First-principles data

L12 Fe3Pt, Ag_Fe, on 1 of 24 sublattice sites by MS1 (remark: doubtful: it includes the strain energy of another functional's geometry) => substitution energy 0.6 eV
Sc6P3As2Sb in P-1, No. 2, Hf_Sc (next to 2 As, 3 P and 1 Sb), on 1 of 18 sublattice sites by DFT-PBEsol => substitution energy 0.3 eV